Compound  Space group  Method  Result  experiment
Li4FeO5  P-1  r2SCAN+U  density 3.26 g/cm³; energy above competing phases 67 meV/atom  -
Fe4Br2Cl13  P-1  r2SCAN+rVV10  net moment 0.0 μB/atom  -
LiMnAlF7  Cc  r2SCAN+U  computed least direct gap 1.95 eV  -
TlRa2PaO6  R-3  DFT-HSE06  computed least direct gap 4.17 eV  -
LiFe3As2  P4mm  DFT-PBE  energy of formation -0.2 eV/atom  -
Co2MnS6  P21/c  DFT-PBE  energy of formation -0.4 eV/atom  -
PdPtTe3  R-3m  vdW-DF3-opt2  volume 24 Å³/atom  -
BaPd2SnAs  I4/mmm  DFT-r2SCAN  top edge of the filled d states -1.52 eV  -
SrB2C2  I4/mcm  DFT-r2SCAN  density 3.72 g/cm³; energy above competing phases 6 meV/atom; cohesive energy 6.25 eV/atom  -
Zr3BSb  Pm-3m  DFT-PBE  net moment 0.0 μB/atom  -
Lu3Ta2N6  I4/mmm  DFT-r2SCAN  shear modulus 71.8 GPa; Young's modulus 193 GPa  -
IrO2  Pa-3  DFT-r2SCAN  density 12.78 g/cm³; energy above competing phases 82 meV/atom; cohesive energy 5.14 eV/atom; states at Fermi level 0.48 per eV per atom  IrO2 (tetragonal, P42/mnm): density 11.7 g/cm³ (298 K), cohesive energy 4.6736 eV per atom (0 K)